Computed values

bare monoclinic HfO2(001), etch step CH2F2(g) → CH2F (on 1 Hf and 1 O) + F (on 2 Hf) (CH2F2 breaking its C-F bond), 1.06 nm² cell / r2SCAN+rVV10 (remark: the surface is metastable, as it has a lower form) / TS Bader partial charge on the reacting Hf atom: 2.72 e / TS Bader partial charge on the reacting O atom: -1.28 e / TS Bader partial charge on the reacting C atom: 0.83 e / TS Bader partial charge on the reacting F atom: -0.74 e